DFT results

According to DFT-PBE, rhombohedral ZrMoN$_2$ in R$\bar{3}$m (at 10 GPa) has a density of states within about 0.2 eV of the Fermi level of 0.501 states/eV per atom and a mean Fermi velocity of 5.076 10⁵ m/s.

According to DFT-PBE, a freestanding sheet of WSn$_2$S$_6$ (remark: doubtful) has a density of states within about 0.2 eV of the Fermi level of 0.402 states/eV per atom.

According to DFT-PBE, cubic RuW$_7$ in Im$\bar{3}$m (-0.8% uniaxial strain along [111]) has a density of states within about 0.2 eV of the Fermi level of 0.675 states/eV per atom.

According to rev-vdW-DF2, BaCaNb2O6 in P4/mmm (at 10 GPa) has a density of states within about 0.2 eV of the Fermi level of 0.237 states/eV per atom.

According to WC, orthorhombic PdCuSn$_2$ in Pnnm (on the lattice of AuCuSn2) has a density of states within about 0.2 eV of the Fermi level of 0.445 states/eV per atom.

According to RPBE, tetragonal CsScBr$_2$Cl in P4/mmm has a density of states within about 0.2 eV of the Fermi level of 0.774 states/eV per atom.

According to DFT-PBE, hexagonal HfVN$_2$ in P$\bar{6}$m2 has a density of states within about 0.2 eV of the Fermi level of 0.471 states/eV per atom and a mean Fermi velocity of 3.133 10⁵ m/s.

According to DFT-r2SCAN, Pd4GeSn in P-6m2 has a density of states within about 0.2 eV of the Fermi level of 0.426 states/eV per atom.

According to SCAN, rhombohedral HfTa$_4$C$_2$N$_3$ in R3m (at 8 GPa) has a density of states within about 0.2 eV of the Fermi level of 0.271 states/eV per atom.

According to DFT-PBEsol, ZrMo3N4 in P-3m1 (at 6 GPa) has a density of states within about 0.2 eV of the Fermi level of 0.370 states/eV per atom.

At the DFT-PBEsol level, cubic Rh$_2$Bi in Fm$\bar{3}$m shows a density of states within about 0.2 eV of the Fermi level of 0.468 states/eV per atom, a mean Fermi velocity of 6.305 10⁵ m/s, a shear modulus (Hill average) of 37.92 GPa, a Young's modulus (Hill average) of 105.2 GPa, an elastic constant C11 of 204.3 GPa and an elastic constant C12 of 130.9 GPa.

At the r2SCAN+rVV10 level, monoclinic FeCo$_2$Te$_4$ in C2/m shows a density of states within about 0.2 eV of the Fermi level of 0.395 states/eV per atom, a spin polarisation near the Fermi level of -14.36 % and a largest spin moment on one atom of 2.663 μB.

According to DFT-PBEsol, cubic SrCaRuTaO$_6$ in F$\bar{4}$3m has a density of states within about 0.2 eV of the Fermi level of 0.340 states/eV per atom, a spin polarisation near the Fermi level of -56.51 % and a largest spin moment on one atom of 0.691 μB.

At the optB88-vdW level, hexagonal RuAsI in P$\bar{6}$m2 (on the lattice of MoAsI) shows a density of states within about 0.2 eV of the Fermi level of 0.964 states/eV per atom, a spin polarisation near the Fermi level of -26.05 % and a largest spin moment on one atom of 0.997 μB.

At the LDA+SOC level, orthorhombic ordered Sn$_{0.5}$Ge$_{0.5}$ in Pmm2 (remark: doubtful) shows a density of states within about 0.2 eV of the Fermi level of 0.112 states/eV per atom.

According to rev-vdW-DF2, trigonal InGa$_3$N$_3$Sb in P3m1 (-1% biaxial strain in the (0001) plane) has a density of states within about 0.2 eV of the Fermi level of 0.141 states/eV per atom, an energy relative to the unstrained cell of 3.060 meV/atom and a mean in-plane stress, positive in tension of -2.996 GPa.

According to LAK, rhombohedral CaLa$_2$CrO$_6$ in R$\bar{3}$ has a density of states within about 0.2 eV of the Fermi level of 0.513 states/eV per atom, a spin polarisation near the Fermi level of 100 % and a largest spin moment on one atom of 2.088 μB.

According to DFT-PBE, cubic PdGe in P2$_1$3 (on the lattice of CoGe) (remark: doubtful) has a density of states within about 0.2 eV of the Fermi level of 0.246 states/eV per atom.

According to DFT-PBE, trigonal AuCu$_3$Sn$_4$ in P$\bar{3}$m1 has a density of states within about 0.2 eV of the Fermi level of 0.350 states/eV per atom.

According to DFT (LDA), CsCl-type CaPd in Pm$\bar{3}$m has a density of states within about 0.2 eV of the Fermi level of 0.390 states/eV per atom.

According to DFT-PBEsol, orthorhombic AuSn$_2$Bi$_2$ in C222 has a density of states within about 0.2 eV of the Fermi level of 0.509 states/eV per atom.

At the vdW-DF-cx level, AuBNCl in P3m1 (remark: doubtful) shows a density of states within about 0.2 eV of the Fermi level of 0.315 states/eV per atom.

At the rSCAN level, a freestanding sheet of SnWS$_4$ shows a density of states within about 0.2 eV of the Fermi level of 0.294 states/eV per atom.

At the DFT-PBE level, orthorhombic Sr$_2$RhO$_2$S$_2$ in Imm2 (+0.75% uniaxial strain along [001]) shows a density of states within about 0.2 eV of the Fermi level of 0.438 states/eV per atom, a spin polarisation near the Fermi level of -54.48 %, a largest spin moment on one atom of 0.386 μB, an energy relative to the unstrained cell of 0.341 meV/atom and a uniaxial stress, positive in tension of 0.914 GPa.

According to DFT-PBEsol, a sheet of ZrPtSe3Te (-1% biaxial strain in its plane) has a density of states within about 0.2 eV of the Fermi level of 0.275 states/eV per atom, an energy relative to the unstrained cell of 2.052 meV/atom and a mean in-plane stress, positive in tension of -0.738 N/m.

According to PW91, trigonal ordered CrSe$_{0.5}$Te$_{0.5}$ in P$\bar{3}$m1 has a density of states within about 0.2 eV of the Fermi level of 0.404 states/eV per atom, a spin polarisation near the Fermi level of 93.00 % and a largest spin moment on one atom of 4.105 μB.

According to DFT-PBEsol, cubic ordered GaSb$_{0.75}$P$_{0.25}$ in P$\bar{4}$3m (+1% biaxial strain in the (001) plane, other dimensions held) has a density of states within about 0.2 eV of the Fermi level of 0.022 states/eV per atom, an energy relative to the unstrained cell of 1.427 meV/atom and a mean in-plane stress, positive in tension of 1.290 GPa.

At the DFT-r2SCAN level, Au5Cl3Br2 in Immm shows a density of states within about 0.2 eV of the Fermi level of 0.168 states/eV per atom.

According to DFT-PBE, monoclinic W$_3$Ta$_5$ in P2/m (+4.5% shear strain between [001] and [010]) has a density of states within about 0.2 eV of the Fermi level of 0.787 states/eV per atom, an energy relative to the unstrained cell of 8.800 meV/atom and a shear stress of 3.556 GPa.

At the WC level, orthorhombic ScTa$_2$V in Pmm2 shows a density of states within about 0.2 eV of the Fermi level of 1.144 states/eV per atom and a mean Fermi velocity of 2.997 10⁵ m/s.

According to WC, orthorhombic CoAuSn$_8$ in C222 has a density of states within about 0.2 eV of the Fermi level of 0.402 states/eV per atom.

According to DFT (LDA), MnP-type NiSi in Pnma has a density of states within about 0.2 eV of the Fermi level of 0.252 states/eV per atom.